## SnSi2 (Imm2), (010) surface, 12.3 Å film, hydrogen-capped
PBEsol results
theoretical lowest direct band-gap energy E_dir: 0.517 eV

## MgPt3N3F3 (Pm)
PET-MAD-S 1.6 (machine-learned potential) results
enthalpy of formation: -0.56 eV/atom